We ran HSEsol on a 2D sheet of ordered Sn₀.₅Ge₀.₅SSe and found that its calculated band gap Eg is 1.05 eV.

When Na₂AgCl (sodium silver chloride) in No. 63 is calculated with HSE, the calculated band gap Eg is 0.00 eV.

We ran r2SCAN+D3(BJ) on Bi₃SbSe₂Te₄ in No. 6 and found that its calculated band gap Eg is 0.44 eV.

When NaLiVF6 in P312 is calculated with GGA-PBEsol, the calculated band gap Eg is 0.00 eV.

When ordered Ga₀.₂Al₀.₈P₀.₄As₀.₆ in No. 160 is calculated with TPSS, the calculated band gap Eg is 1.28 eV.

We ran HSEsol on ordered InP₀.₅Sb₀.₅ in No. 115 (at 4.5 GPa) and found that its calculated band gap Eg is 0.00 eV.

We ran sX-LDA on CaSc2FeO6 in R-3 and found that its calculated band gap Eg is 1.22 eV.

When intermetallic Ti₂AuAg in No. 51 is calculated with SCAN+rVV10, the calculated band gap Eg is 0.00 eV.